Task: estimate the HSE06@PBE result for In3GaS4 in Pm.
Answer: theoretical band gap 1.67 eV